r2SCAN-D4//ωB97X-D3(BJ) gives gaseous ZrCl2(NMe2)2 (name: dichlorobis(dimethylamido)zirconium) (remark: not checked against measurements) a first vertical ionization energy of 8.15 eV, an adiabatic ionization energy of 7.51 eV, an adiabatic electron affinity (AEA) of 0.54 eV and an anion VDE of 1.09 eV.
CCSD(T)//ωB97X-D3(BJ) gives gaseous SbHMe2 (name: hydridodimethylantimony) (remark: not checked against measurements) a first vertical ionization energy of 8.74 eV and an adiabatic ionization energy of 8.24 eV.
ωB97M-V//ωB97X-D3(BJ) gives gaseous Ti(OiPr) (name: isopropoxotitanium) (remark: not checked against measurements; a ground state's spin is unsure) a first vertical ionization energy of 6.14 eV, an adiabatic ionization energy of 5.92 eV, an EA_vert of 0.73 eV and an adiabatic electron affinity (AEA) of 0.80 eV.
CCSD(T)//ωB97X-D3(BJ) predicts that gaseous AsCl2(OEt) (name: dichloro(ethoxy)arsine) (remark: not checked against measurements) has a first vertical ionization energy of 10.60 eV, an adiabatic electron affinity (AEA) of 1.28 eV and an anion VDE of 3.30 eV.
CCSD(T)//ωB97X-D3(BJ) gives gaseous HfCl3 (name: hafnium trichloride) (remark: not checked against measurements) a first vertical ionization energy of 8.01 eV, an adiabatic ionization energy of 7.80 eV, an EA_vert of 1.40 eV, an adiabatic electron affinity (AEA) of 1.45 eV and an anion VDE of 1.53 eV.
B2GP-PLYP-D3(BJ)//ωB97X-D3(BJ) predicts that gaseous Ru(NMe2)2 (name: bis(dimethylamido)ruthenium) (remark: not checked against measurements) has a first vertical ionization energy of 6.38 eV.
B2GP-PLYP-D3(BJ)//ωB97X-D3(BJ) predicts that gaseous MoO2Cl(OtBu) (name: (tert-butoxo)chlorodioxomolybdenum) (remark: not checked against measurements; spin-contaminated) has a first vertical ionization energy of 11.24 eV.
PBE0-D3(BJ)//ωB97X-D3(BJ) gives gaseous SiF3(NCO) (name: trifluoro(isocyanato)silane) (remark: not checked against measurements) a first vertical ionization energy of 12.35 eV, an adiabatic ionization energy of 11.82 eV, an adiabatic electron affinity (AEA) of 0.30 eV and an anion VDE of 2.27 eV.
ωB97M-V//ωB97X-D3(BJ) gives gaseous H2O2 (name: hydrogen peroxide) a first vertical ionization energy of 11.56 eV and an adiabatic ionization energy of 10.45 eV.
B2GP-PLYP-D3(BJ)//ωB97X-D3(BJ) predicts that gaseous ZrF4(PMe3) (name: tetrafluoro(trimethylphosphine)zirconium) (remark: not checked against measurements) has a first vertical ionization energy of 9.80 eV and an adiabatic ionization energy of 8.43 eV.
CCSD(T)//ωB97X-D3(BJ) predicts that gaseous TaMe2 (name: dimethyltantalum) (remark: not checked against measurements; spin-contaminated) has a first vertical ionization energy of 6.79 eV, an adiabatic ionization energy of 6.67 eV and an EA_vert of 0.51 eV.
ωB97M-V//ωB97X-D3(BJ) gives gaseous CoMe(CO)3 (name: tricarbonyl(methyl)cobalt) (remark: not checked against measurements; the double hybrid and the other functionals disagree; a ground state's spin is unsure) a first vertical ionization energy of 7.48 eV, an adiabatic ionization energy of 7.05 eV, an EA_vert of 0.77 eV and an adiabatic electron affinity (AEA) of 1.47 eV.